V11Co in Immm, -2.4% uniaxial strain along [001] | hybrid DFT (HSE06) | D(E) averaged from about 0.4 eV below to about 0.4 eV above E_F: 0.815 states/eV per atom | E(ε) − E(0): 3.971 meV/atom | applied uniaxial stress (σ > 0 for tension): -4.050 GPa